Compound  Symmetry  System  Functional  Result
tetragonal Ba3ZnN2O  P4/mmm  -  PBEsol+SOC  computed energy gap 0.32 eV
orthorhombic CsPSSe2  Immm  uniaxial [100] strain of +1.6%  r2SCAN  E_strain 0.645 meV/atom; stress along the uniaxial loading direction (positive for tension) 0.364 GPa
hexagonal SrAl2P2  P63/mmc  -  r2SCAN  formation enthalpy -0.86 eV/atom
tetragonal RbTl2NbSe4  I-42m  at 3 gigapascals  MACE-MPA-0 (machine-learned potential)  lowest optical phonon frequency at Γ (imaginary shown as negative) 27.20 cm⁻¹